Calculations on the reaction F* + HfCl4 → Cl* + HfFCl3 at a full inhibitor layer of aniline (bound by aniline → aniline*; 3.3 per nm²), less one molecule per cell, on amorphous HfO2 surface with 6.7 F atoms per nm² (1.19 nm² slab cell, gas phase at 10 Pa) with transition-state theory on r²SCAN+rVV10 (remark: not checked against measurements; one patch of a glass that a learned potential made; the slab has a lower form; with estimated vibrations) yield a log₁₀ of the net reaction rate per surface site (s⁻¹) at 150 °C, side reactions ignored of 4.2, a log₁₀ of the net reaction rate per surface site (s⁻¹) at 250 °C, side reactions ignored of 4.1 and a log₁₀ of the net reaction rate per surface site (s⁻¹) at 350 °C, side reactions ignored of 4.1.
Calculations on the reaction Hf(MeCp)2Me2 → C14H19Hf* + H* (by C-H scission; Hf(MeCp)2Me2 = dimethylbis(methylcyclopentadienyl)hafnium) on Ru (0001), bare (1.57 nm² slab cell, gas phase at 10 Pa) with transition-state theory on r²SCAN+rVV10 (remark: this method missed its lab check on sticking probabilities; a higher saddle may lie on the way; a lower path may exist; assumes that the H is carried off; the adsorbed molecule has a nearly broken bond; with estimated vibrations) yield a log₁₀ of the net reaction rate per surface site (s⁻¹) at 150 °C, side reactions ignored of 4.1, a log₁₀ of the net reaction rate per surface site (s⁻¹) at 250 °C, side reactions ignored of 4.1, a log₁₀ of the net reaction rate per surface site (s⁻¹) at 350 °C, side reactions ignored of 4.0 and a log₁₀ of the net reaction rate per surface site (s⁻¹) at 450 °C, side reactions ignored of 4.0.
Calculations on the reaction O-H* + Ru(EtCp)2 → O-Ru(EtCp)* + EtCpH (Ru(EtCp)2 = bis(ethylcyclopentadienyl)ruthenium) at a full inhibitor layer of (dimethylamino)dimethyl(3,3,3-trifluoropropyl)silane (bound by SiMe2(C2H4CF3)(NMe2) + H* → SiC5H10F3* + C2H7N; 2.1 per nm²) on a-SiO2 with an OH site density of 4.1 sites/nm² (1.45 nm² slab cell, gas phase at 10 Pa) with transition-state theory on ωB97M-V//r²SCAN+rVV10 (remark: not checked against measurements; an unconfirmed saddle; one patch of a glass that a learned potential made; the separated products may be too high; the slab has a lower form; with estimated vibrations) yield a log₁₀ of the net reaction rate per surface site (s⁻¹) at 150 °C, side reactions ignored of -29.4, a log₁₀ of the net reaction rate per surface site (s⁻¹) at 250 °C, side reactions ignored of -24.4 and a log₁₀ of the net reaction rate per surface site (s⁻¹) at 350 °C, side reactions ignored of -21.0.
With transition-state theory on r²SCAN+rVV10, we obtain for the reaction Ru(EtCp)2 → C14H17Ru* + H* (by C-H scission, on the surface's metal atoms; Ru(EtCp)2 = bis(ethylcyclopentadienyl)ruthenium) at a full inhibitor layer of pentanenitrile (bound by BuCN → C5H8N* + ½ H2; 2.8 per nm²), less one molecule per cell, on bare TiN(100) (1.78 nm² cell, gas at 10 Pa) (remark: not checked against measurements; assumes that the H is carried off; its electronic state is in doubt; no saddle was found; other bonds change too; the products lie above the transition state; with estimated vibrations) a log₁₀ of the net reaction rate per surface site (s⁻¹) at 150 °C, side reactions ignored of -4.2, a log₁₀ of the net reaction rate per surface site (s⁻¹) at 250 °C, side reactions ignored of -2.5 and a log₁₀ of the net reaction rate per surface site (s⁻¹) at 350 °C, side reactions ignored of -2.2.
Calculations on the reaction MoO2Cl2 → MoO2Cl* + Cl* at a full inhibitor layer of 1,3-diisopropylimidazol-2-ylidene (bound by IiPr → C9H15N2* + ½ H2; 2.0 per nm²), less one molecule per cell, on Mo (110), bare (1.54 nm² slab cell, gas phase at 10 Pa) with transition-state theory on optB88-vdW//r²SCAN+rVV10 (remark: not checked against measurements; an upper limit; with estimated vibrations) yield a log₁₀ of the net reaction rate per surface site (s⁻¹) at 250 °C, side reactions ignored of 4.2, a log₁₀ of the net reaction rate per surface site (s⁻¹) at 400 °C, side reactions ignored of 4.2 and a log₁₀ of the net reaction rate per surface site (s⁻¹) at 550 °C, side reactions ignored of 4.1.
With transition-state theory on r²SCAN+rVV10, we obtain for the reaction AlMe2(OiPr) → C5H12AlO* + H* (by C-H scission; AlMe2(OiPr) = isopropoxodimethylaluminium) at a full inhibitor layer of acetylacetone (enol) (bound by Hacac → C5H7O2* + ½ H2; 2.7 per nm²) on bare Cu(111) (1.48 nm² cell, gas at 10 Pa) (remark: not checked against measurements; the inhibitors move aside, over an unknown barrier; with estimated vibrations) a log₁₀ of the net reaction rate per surface site (s⁻¹) at 150 °C, side reactions ignored of -10.3.
With transition-state theory on r²SCAN+rVV10, we obtain for the reaction [C4H9S]* + HfCp2Me2 → Me* + [C4H9S]Hf(C5H5)2Me (HfCp2Me2 = bis(cyclopentadienyl)dimethylhafnium) at a full inhibitor layer of butanethiol (bound by BuSH → C4H9S* + ½ H2; 6.1 per nm²), less one molecule per cell, on W (110), bare (1.48 nm² slab cell, gas phase at 10 Pa) (remark: not checked against measurements; from a constrained structure, not a true saddle; the final products' energy is unknown; the reference layer relaxed to a lower form; with estimated vibrations) a log₁₀ of the net reaction rate per surface site (s⁻¹) at 150 °C, side reactions ignored of -52.7, a log₁₀ of the net reaction rate per surface site (s⁻¹) at 250 °C, side reactions ignored of -43.4 and a log₁₀ of the net reaction rate per surface site (s⁻¹) at 350 °C, side reactions ignored of -37.0.
Calculations on the reaction Ru(EtCp)2 → C14H17Ru* + H* (by C-H scission, and then H2O leaves to the gas; Ru(EtCp)2 = bis(ethylcyclopentadienyl)ruthenium) at a full inhibitor layer of 3-hexyne (bound by hexyne + H* → C6H11*; 2.7 per nm²), less one molecule per cell, on OH-terminated a-MoO3 (4.1 OH/nm²) as a model for molybdenum native oxide (1.46 nm² slab cell, gas phase at 10 Pa) with transition-state theory on rev-vdW-DF2//r²SCAN+rVV10 (remark: not checked against measurements; from a constrained structure, not a true saddle; its electronic state is in doubt; one patch of a glass that a learned potential made; with estimated vibrations) yield a log₁₀ of the net reaction rate per surface site (s⁻¹) at 150 °C, side reactions ignored of -8.6, a log₁₀ of the net reaction rate per surface site (s⁻¹) at 250 °C, side reactions ignored of -7.2 and a log₁₀ of the net reaction rate per surface site (s⁻¹) at 350 °C, side reactions ignored of -6.2.